DFT results

Within PBEsol, the (110) face of AgCoZr4 (space group P4/mmm, no. 123) (thickness t = 4.5 Å) is found to have a mean distance to the nearest neighbour of 2.613 Å, a distance between the film's outermost nuclei of 2.232 Å and a shortest distance between two atoms of 2.427 Å. Within r²SCAN, the (010) face of Mo6W3V2Nb (space group Cmmm, no. 65) (thickness t = 9.4 Å) is found to have a surface energy of 3.7 J/m². Within LDA, a neutral As vacancy in SrBiAsO5 (space group P-1) (32-atom cell) is found to have a net spin moment of the cell of 1 μB and a largest spin moment on one atom of 0.379 μB. Zn substituting for Cu in Cu2GaAlTe4 (space group I-42m) (1 in 8) was studied in r²SCAN, where its lattice constant a equals 6.110 Å, its lattice constant c equals 11.96 Å, its mean distance from the doped site to its 4 nearest neighbours equals 2.651 Å and its change in volume per atom equals 1.847 %. Within PBEsol, KAg2 (space group P63/mmc) is found to have a computed band gap of 0.0 eV. Al-site Cd (Cd(Al)) (13-fold site) in Al4CuCo3 (space group P4/mmm, no. 123) (1 out of 16) was studied in LDA (remark: doubtful: it includes the strain energy of another functional's geometry), where its substitution energy equals 1.7 eV. The (110) face of NbK3O2S2 (space group Fmm2, no. 42) (thickness t = 13.7 Å) was studied in PBEsol, where its surface energy equals 0.3 J/m². I substituting for Te (site 3 of 4) in WMo2VTe8 (space group Pmm2) (1 in 16) was studied in HSE06, where its net spin moment of the cell equals 1 μB and its largest spin moment on one atom equals 1.800 μB. A neutral C vacancy (V(C)) (site 1 of 2) in Ge3C2 (space group I-4m2, no. 119) (50-atom simulation cell) was studied in GFN1-xTB (tight binding), where its density of states within about 0.4 eV of the Fermi level equals 0.119 states/eV per atom. Within BEEF-vdW, O-site P (P(O)) (site 4 of 5) in LiHFeAsO5 (space group P-1, no. 2) (1 out of 20) (remark: not the ground state; doubtful: it includes the strain energy of another functional's geometry) is found to have a substitution energy of 4.1 eV. Within HSE06+D3(BJ), ZnSbI (space group P21/m) is found to have a median energy of the optical transitions of 4.608 eV. Within PET-MAD-S 1.6 (machine-learned potential), HfZr7Si8 (space group Cm) is found to have a formation energy of -1.0 eV per atom. Within r²SCAN, O-site P (P(O)) (2-fold site) in BaO8Cl2 (space group Fddd, no. 70) (1 out of 32) is found to have a net spin moment of the cell of 1 μB and a largest spin moment on one atom of 0.369 μB. FeRu2Nb (space group P4/mmm, no. 123) was studied in PBEsol, where its density of states within about 0.4 eV of the Fermi level equals 0.854 states/eV per atom, its spin polarisation near the Fermi level equals -35.38 % and its largest spin moment on one atom equals 3.105 μB. The (100) face of GaInTe3 (space group C2, no. 5) (thickness t = 6.4 Å) was studied in WC, where its computed smallest direct gap equals 0.597 eV. The (100) face of CuAg7 (space group Cmmm, no. 65) (thickness t = 15.5 Å) was studied in LDA, where its work function equals 4.7 eV. Within HSE03, the (010) face of Sn2PbCs2Te4 (space group C2/m, no. 12) (thickness t = 8.8 Å) is found to have a computed band gap of 1.3 eV. Within mTASK, a neutral Ga vacancy (site 2 of 5) in Ga5N4P (space group R3m) (30-atom cell) is found to have a density of states within about 0.4 eV of the Fermi level of 0.256 states/eV per atom. Within MACE-MPA-0 (machine-learned potential), a neutral Si vacancy (V(Si)) (site 2 of 3) in NiPt3Zr2Si4 (space group P-4m2, no. 115) (40-atom supercell, referenced to the pure elements) is found to have a formation energy of 0.9 eV. AuHS (space group Aem2, no. 39) was studied in PET-OMAD-S (machine-learned potential) (remark: doubtful: it includes the strain energy of another functional's geometry), where its formation energy equals -0.1 eV per atom. Within Hartree-Fock, a neutral In vacancy (V(In)) (site 2 of 5) in ordered In0.625Al0.375P0.875As0.125 (space group R3m, no. 160) (64-atom simulation cell) (remark: doubtful: the moment doesn't fit the electron count, so bands are partly filled on this k-mesh) is found to have a net spin moment of the cell of 2 μB and a largest spin moment on one atom of 0.582 μB. Within LC-ωPBE, Zn4BeTe5 (space group Cm, no. 8) is found to have a computed band gap of 7.0 eV. Within evGW@r2SCAN, RbKH2I4 (space group I422) is found to have a computed band gap of 6.5 eV. Within HSE06, a neutral Nb-on-Ti antisite defect (Nb(Ti)) in WNbTiN3 (space group P3m1, no. 156) (24-atom simulation cell) is found to have a density of states within about 0.4 eV of the Fermi level of 0.095 states/eV per atom.